* α-Ge₃N₄(101̄0) slab: r2SCAN meta-GGA (remark: may be polar) surface energy per unit area 2.08 J m⁻²
* YPtSn (Pnma), (100) surface: r2SCAN meta-GGA surface energy per unit area 1.32 J m⁻²
* Ir₃RhS₈Zn₂(211) slab (#215): r2SCAN meta-GGA (remark: perhaps lowered by a distortion) surface energy per unit area 1.26 J m⁻²
* CaCO3 (P-1), (11-1) surface: r2SCAN meta-GGA surface energy per unit area 0.53 J m⁻² [experiment: CaCO3 (R-3c): surface energy = 0.23 J/m² (single crystal, 298 K)]
* BaCu₄O₈SrY(106) slab (#38): r2SCAN meta-GGA surface energy per unit area 0.95 J m⁻²
* FeO₁₁P₃Si(011̄2) slab (#167): r2SCAN+U (remark: may be polar) surface energy per unit area 1.02 J m⁻²
* F₃In(011̄2) slab (#167): r2SCAN meta-GGA surface energy per unit area 0.78 J m⁻²
* Ca₂N₄TiV(101̄) slab (#11): r2SCAN meta-GGA surface energy per unit area 1.22 J m⁻²
* B₂C₄Mg(001) slab (#15): r2SCAN meta-GGA surface energy per unit area 1.26 J m⁻²
* GeNi₂V(101̄2) slab (#194): r2SCAN meta-GGA surface energy per unit area 1.78 J m⁻²
* As₂K₂Ni(110) slab (#63), nonmagnetic calculation: r2SCAN+rVV10 surface energy per unit area 0.38 J m⁻²
* KNbSe₂(0001) slab (#194), differently terminated: r2SCAN meta-GGA (remark: may be polar) surface energy per unit area 0.96 J m⁻²
* C₂Hf₃Pt(021) slab (#63): r2SCAN meta-GGA surface energy per unit area 2.15 J m⁻²
* GaNbV₂(111) slab (#131): r2SCAN meta-GGA surface energy per unit area 2.19 J m⁻²
* RbTiF4 (P4/nmm), (001) surface: r2SCAN meta-GGA surface energy per unit area 0.41 J m⁻²
* Lu2VMnC3 (Cm), (001) surface: r2SCAN meta-GGA surface energy per unit area 1.69 J m⁻²
* B₄Co₄La(130) slab (#86), nonmagnetic calculation: r2SCAN meta-GGA surface energy per unit area 1.82 J m⁻²
* Lu₃O₆Rh(111) slab (#14): r2SCAN+rVV10 (remark: may be polar) surface energy per unit area 2.04 J m⁻²
* GeNi₉(111) slab (#83): r2SCAN meta-GGA surface energy per unit area 2.22 J m⁻²
* ZrNb3Fe8 (P-3m1), (01-11) surface: r2SCAN meta-GGA surface energy per unit area 2.58 J m⁻²
* Fe₃GeMn₂(112̄0) slab (#194): r2SCAN meta-GGA surface energy per unit area 1.66 J m⁻²
* ScIrZnGa (F-43m), (221) surface: r2SCAN meta-GGA surface energy per unit area 1.22 J m⁻²
* BaCdO2 (I-42d), (103) surface: r2SCAN meta-GGA surface energy per unit area 0.71 J m⁻²
* CoCrSi₄ThY(112) slab (#59): r2SCAN meta-GGA surface energy per unit area 1.52 J m⁻²